Calculated properties

| crystal | space group | system | method | remark | result |
|---|---|---|---|---|---|
| Ag3TaTe4 | P-43m, No. 215 | elements: metals | r2SCAN meta-GGA | another defect is cheaper | formation energy of the most stable exchange antisite pair 2.65 eV |
| MgSeO3·3H2O | P213, No. 198 | - | GGA-PBEsol | - | bulk elastic modulus 29 GPa |